With r2SCAN+DMFT at 600 K, we obtain for CaLa3Rh4O14 [R-3m] (double counting: following, bands: r2scan, kelvin: 600) a resistivity's change with a tenth of the assumed scattering rate of 30 % and a paramagnet's electronic thermal conductivity at 600 K by DMFT of 3.4 W/(m K).
With r2SCAN+U, we obtain for Cu4Co3AlO8 [R-3m] a bulk modulus of 196 GPa.